Computed values

- BaF2O5TeW in P21/c: r2SCAN magnetic moment per atom 0.00 μB per atom
- GaMoO2 in P2/c: r2SCAN+rVV10 magnetic moment per atom 0.00 μB per atom
- Co7Fe in Im-3m: PBEsol (remark: the magnetic order is undecided) magnetic moment per atom 1.82 μB per atom
- CdHg4Se4Te in I-4m2: PBEsol magnetic moment per atom 0.00 μB per atom
- La5In2 in Ibam: r2SCAN (remark: the magnetic order is undecided) magnetic moment per atom 0.00 μB per atom
- Li2MgO13Si5V in P-1: r2SCAN (remark: the magnetic order is undecided) magnetic moment per atom 0.00 μB per atom
- PdTi2W in Fm-3m: PBEsol magnetic moment per atom 0.00 μB per atom
- Cl8MgTl2 in C2/m: r2SCAN+rVV10 magnetic moment per atom 0.00 μB per atom